## orthorhombic Ta₂TiMoS₈ (space group #25), under biaxial strain of +0.5% in the (010) plane
optB88-vdW results
DOS within ~0.4 eV of E_F: 0.632 states/eV per atom
elastic strain energy: 0.815 meV atom⁻¹
average of the two in-plane principal stresses (tension taken as positive): 1.184 GPa

## HfTi3Si4 (space group P21/m), -2.25% uniaxial strain along [100]
WC results
DOS within ~0.4 eV of E_F: 0.390 states/eV per atom

## tetragonal Li₃Ti₈O₁₆ (space group #115), -1.5% uniaxial strain parallel to [001]
DFT (PBEsol) results
DOS within ~0.4 eV of E_F: 0.286 states/eV per atom
elastic strain energy: 1.055 meV atom⁻¹
uniaxial stress σ (positive in tension): -1.988 GPa

## orthorhombic InB₅P₆ (space group #38)
rev-vdW-DF2 results
DOS within ~0.4 eV of E_F: 0.090 states/eV per atom

## orthorhombic LaZn₂ (space group #74)
DFT (PBEsol) results
DOS within ~0.4 eV of E_F: 0.721 states/eV per atom

## trigonal WHf₃Se₂Te₆ (space group #156), cell parameters taken from WMo₃Se₂Te₆
DFT (PBE) results
DOS within ~0.4 eV of E_F: 0.601 states/eV per atom

## tetragonal SrFeCO₂ (space group #123), NSP calculation
MS2 results
DOS within ~0.4 eV of E_F: 0.623 states/eV per atom

## rhombohedral RuCoNiPdSi₈ (space group #160)
DFT (PBEsol) results
DOS within ~0.4 eV of E_F: 0.295 states/eV per atom

## 4Hb-TaSe2 (space group P63/mmc)
DFT-LDA results
DOS within ~0.4 eV of E_F: 0.530 states/eV per atom

## cubic Y₃Ni₆Si₂ (space group #229)
PW91 results
remark: doubtful: the average over energy may be far from the value at the Fermi level itself, and can even change the other way
DOS within ~0.4 eV of E_F: 0.766 states/eV per atom

## Pt4S3Se3Te2 (space group Pm), +1.6% uniaxial strain along [010], other dimensions held
DFT (PBE) results
remark: doubtful
DOS within ~0.4 eV of E_F: 0.231 states/eV per atom

## Hf2Zr2NbO10 (space group R-3m)
r2SCAN meta-GGA results
remark: doubtful
DOS within ~0.4 eV of E_F: 0.266 states/eV per atom

## rhombohedral Fe₂Pt₃ (space group #166), AFM, alternating (112̄0) planes
r2SCAN+rVV10 results
DOS within ~0.4 eV of E_F: 0.887 states/eV per atom
highest spin moment of any atom: 2.823 μB

## orthorhombic Pd₈Ge₃Si (space group #25), at 8 GPa
LAK results
DOS within ~0.4 eV of E_F: 0.386 states/eV per atom

## orthorhombic Ru₅CuAl₆ (space group #65), uniaxial [001] strain of -3.6%, laterally clamped
DFT (PBE) results
DOS within ~0.4 eV of E_F: 0.477 states/eV per atom

## CrTiCN (space group Cm)
LAK results
DOS within ~0.4 eV of E_F: 0.095 states/eV per atom
highest spin moment of any atom: 2.580 μB

## Mo3ReS8 (space group P-6m2)
optB88-vdW results
DOS within ~0.4 eV of E_F: 0.257 states/eV per atom

## orthorhombic Hf₃MoN₄ (space group #31)
DFT-LDA results
DOS within ~0.4 eV of E_F: 0.384 states/eV per atom

## orthorhombic RuCo₄Si₁₀ (space group #71), under biaxial strain of -0.75% in the (001) plane
DFT (PBE) results
DOS within ~0.4 eV of E_F: 0.418 states/eV per atom
elastic strain energy: 1.203 meV atom⁻¹
average of the two in-plane principal stresses (tension taken as positive): -1.983 GPa

## tetragonal CrN (space group #139), under biaxial strain of +2.4% in the (100) plane
DFT (PBEsol) results
remark: doubtful
DOS within ~0.4 eV of E_F: 0.636 states/eV per atom

## TiMn2 (space group P63/mmc), -2% biaxial strain in the (0001) plane
DFT (PBEsol) results
DOS within ~0.4 eV of E_F: 1.272 states/eV per atom

## monoclinic HfZr₄TiN₆ (space group #8), -3.6% biaxial strain parallel to (100), zero out-of-plane strain
DFT (PBE) results
DOS within ~0.4 eV of E_F: 0.279 states/eV per atom
elastic strain energy: 60.73 meV atom⁻¹
average of the two in-plane principal stresses (tension taken as positive): -25.36 GPa

## FeNbTe4 (space group Pm), -3% biaxial strain in the (001) plane
rev-vdW-DF2 results
DOS within ~0.4 eV of E_F: 0.709 states/eV per atom
average of the two in-plane principal stresses (tension taken as positive): -4.036 GPa

## hexagonal Ba₃Sr₃Mn₂N₆ (space group #174), under biaxial strain of +3% in the (0001) plane
DFT (PBEsol) results
DOS within ~0.4 eV of E_F: 0.449 states/eV per atom
electron spin polarization in an energy window around E_F: 55.27 %
highest spin moment of any atom: 1.075 μB
elastic strain energy: 4.511 meV atom⁻¹
average of the two in-plane principal stresses (tension taken as positive): 1.088 GPa

## monoclinic Au₃Ag₄In₅ (space group #8), under biaxial strain of -1.5% in the (010) plane
optB88-vdW results
DOS within ~0.4 eV of E_F: 0.310 states/eV per atom
average of the two in-plane principal stresses (tension taken as positive): -1.722 GPa

## trigonal HfSnO₂ (space group #150), cell parameters taken from HfTiO₂
DFT (PBE) results
DOS within ~0.4 eV of E_F: 0.342 states/eV per atom

## hexagonal CaPb₂ (space group #194), cell parameters taken from CaIn₂
DFT-LDA results
DOS within ~0.4 eV of E_F: 0.465 states/eV per atom

## HfZrTaNbS8 (space group P2/m)
DFT (PBEsol) results
remark: doubtful
DOS within ~0.4 eV of E_F: 0.370 states/eV per atom

## monoclinic Ti₄PtNi₃Si₄ (space group #6)
DFT (PBEsol) results
DOS within ~0.4 eV of E_F: 0.508 states/eV per atom

## trigonal HfZr₃N₄ (space group #164), P3̄m1-ordered, unlike-pair fraction 25%
WC results
DOS within ~0.4 eV of E_F: 0.274 states/eV per atom

## hexagonal Cu₁₂AlZnBi₂ (space group #187), -2.4% uniaxial strain parallel to [112̄0]
r2SCAN meta-GGA results
DOS within ~0.4 eV of E_F: 0.300 states/eV per atom

## cubic MnNiS₂ (space group #227)
DFT (PBE) results
remark: doubtful
DOS within ~0.4 eV of E_F: 0.376 states/eV per atom
electron spin polarization in an energy window around E_F: 36.39 %
highest spin moment of any atom: 3.959 μB